First-principles data

the gas-phase dissociative ionization e⁻ + n-C3F7I → C2F5 + CF2I⁺ + 2 e⁻ (parent molecule: heptafluoro-1-iodopropane) was studied in r2SCAN-D4//ωB97X-D3(BJ), where its thermochemical threshold at 0 K equals 11.49 eV.
Within ωB97M-V//ωB97X-D3(BJ), the reaction P(NCO)3(g) + e⁻ → P(NCO)2(g) + NCO⁺(g) + 2e⁻ (remark: not checked against measurements) is found to have a thermochemical threshold at 0 K of 15.32 eV.
the gas-phase dissociative ionization e⁻ + SnCl2(thf) → SnCl2⁺ + THF + 2 e⁻ (thf: tetrahydrofuran) was studied in r2SCAN-D4//ωB97X-D3(BJ) (remark: not checked against measurements), where its thermochemical threshold at 0 K equals 10.70 eV.
the gas-phase dissociative electron attachment e⁻ + InMe2(OAc) → InMe(OAc) + CH3⁻ was studied in B2GP-PLYP-D3(BJ)//ωB97X-D3(BJ) (remark: not checked against measurements), where its thermochemical threshold at 0 K equals 2.77 eV.